Computed values

LDA predicts that Si substituting for P in B4N3P (space group Amm2) (1 in 8) has a calculated gap between filled and empty levels of 0.000 eV.
PBEsol predicts that Hf2Pt2AlBi (space group I-42d) has a hole mass (harmonic mean over directions) of 0.530 m_e.
PET-OMat-S (machine-learned potential) gives As2Fe3Ti2 (space group R3m, #160) a shear modulus (Hill average) of 92.41 GPa, a Young's modulus (Hill average) of 236.8 GPa, an elastic constant C11 of 314.2 GPa, an elastic constant C12 of 118.8 GPa, an elastic constant C13 of 118.6 GPa and an elastic constant C33 of 283.7 GPa.
r2SCAN predicts that a neutral tantalum monovacancy in C2NTaTi2 (space group P-3m1, #164) (24 atoms per supercell) has a mean outward shift of the defect site's first shell of neighbours of 0.052 Å and a largest shift of a host atom of 0.076 Å.
r2SCAN-L gives neutral hydrogen in an interstitial position in CrGeV6 (space group Pm-3, #200) (32-atom supercell, elemental reference states) (remark: doubtful: it includes the strain energy of another functional's geometry) a formation energy of -0.19 eV.
HSE06 gives Pb3Rh2Sn (space group Fmm2, #42) a calculated band gap of 0.00 eV.
PBEsol predicts that the (001) facet of Pt5RhTa6 (space group Immm, #71) (slab thickness = 11.8 Å) has a work function of 4.56 eV.
PBEsol gives tin replacing germanium (9-fold site) in CoGeW (space group P31m, #157) (sublattice concentration 1/9) a density of states within about 0.4 eV of the Fermi level of 1.014 states/eV per atom, a spin polarisation near the Fermi level of -10.17 %, a net spin moment of the cell of 7.396 μB and a largest spin moment on one atom of 0.663 μB.